{"compound": "Si(100)-(2×1):H with one H per dimer atom", "system": "reaction Si-H* + SiCl4 → Si-SiCl3* + HCl, lateral cell area 1.18 nm², under 10 Pa of gas", "method": "transition-state theory on r2SCAN+rVV10", "remark": "this method missed its lab check on sticking probabilities; an upper limit; other bonds change too; with estimated vibrations", "common logarithm of the net per-site reaction rate in s⁻¹ at 150 °C, competition from other reactions ignored": -20.4, "common logarithm of the net per-site reaction rate in s⁻¹ at 250 °C, competition from other reactions ignored": -16.5, "common logarithm of the net per-site reaction rate in s⁻¹ at 350 °C, competition from other reactions ignored": -13.7, "common logarithm of the net per-site reaction rate in s⁻¹ at 450 °C, competition from other reactions ignored": -11.8}
{"compound": "surface reaction MoOCl4(ads) + B(ads) → MoOCl3(ads) + BCl(ads) on Mo(110)", "method": "RPBE//rev-vdW-DF2", "remark": "this method puts whole depositions too far uphill", "energy of reaction with all species adsorbed separately [eV]": -0.45}